FrLiPbO3 (#11) by DFT-r2SCAN → electron effective mass along the b axis 0.37 m_e, effective electron mass along a* 0.39 m_e, electron effective mass along c 0.46 m_e
CsTbSe4 (#125) by r2SCAN+rVV10 → conduction-band effective mass parallel to the ab plane 0.35 m_e, electron effective mass along c 2.6 m_e
ZnNi2TeO6 (#58) by r2SCAN+U → electron effective mass along the b axis 0.33 m_e, electron mass parallel to the a-axis 0.37 m_e, electron effective mass along c 0.37 m_e
Rb3BeF5 (#140) by DFT-r2SCAN → conduction-band effective mass parallel to the ab plane 0.51 m_e, electron effective mass along c 0.49 m_e